Calculated properties

With LAK on r2SCAN geometries, we obtain for an O atom (bonded to 2 In and 1 Ga; 3.28 Å from the defect) at an O vacancy holding two H (charge 0; as two H on metals; the missing O was bonded to 2 Ga and 1 Zn; nearest metals Zn at 1.8 Å, Ga at 2.0 Å, Ga at 2.2 Å, In at 3.6 Å and Zn at 3.7 Å) in a-InGaZnO4 obtained at a quenching rate of 270 K ps⁻¹ (remark: such values missed their lab check; a learned potential made the glass; includes a lasting rearrangement of the glass) a quadrupole coupling C_Q of ¹⁷O of 3.70 MHz.